Calculated properties

Formula & Space group & Method & K_0 [GPa] & lab value \\
\hline
MgZn3S3Te & P3m1 & PET-MAD-S 1.6 (machine-learned potential) & 62 & - \\
Mg9InAl2 & P4/mmm & PBEsol & 45 & - \\
BeMg3Se4 & I-42m & MACE-MPA-0 (machine-learned potential) & 54 & - \\
RbKCl2 & Fm-3m & AFQMC & 24 & K0.5Rb0.5Cl (alloy, rock salt, Fm-3m): bulk modulus 16.9 GPa (300 K, adiabatic, from single-crystal constants, resonance) \\
Mg2AuN & R3m & PET-OMAD-S (machine-learned potential) & 93 & - \\
CsZnInF6 & P312 & PBEsol & 32 & - \\
MgZrRu4 & F-43m & PET-OMat-S (machine-learned potential) & 194 & - \\
HfMo3Se2Te6 & P3m1 & rVV10 & 38 & - \\